Calculated properties

Formula	System	Theory	Remark	Electronic free energy relative to AbC AcB stacking with 3×10¹³ holes per cm² [meV per unit cell]	Electronic free energy relative to AbC AcB stacking with 1×10¹³ holes per cm² [meV per unit cell]	Electronic free energy relative to AbC AcB stacking with 0.3×10¹³ holes per cm² [meV per unit cell]	Electronic free energy relative to AbC AcB stacking with no carriers [meV per unit cell]	Electronic free energy relative to AbC AcB stacking with 0.3×10¹³ electrons per cm² [meV per unit cell]	Electronic free energy relative to AbC AcB stacking with 1×10¹³ electrons per cm² [meV per unit cell]
180°-twisted PtS2 bilayer shifted halfway from AbC AcB to AbC BaC stacking	planes listed from the bottom, A/B/C for anions, doped via symmetric top and back gates, Fermi-Dirac smearing of 300 K, atomic coordinates frozen	DFT (LDA)	not checked against measurements	31.09	30.48	30.20	30.07	29.91	29.53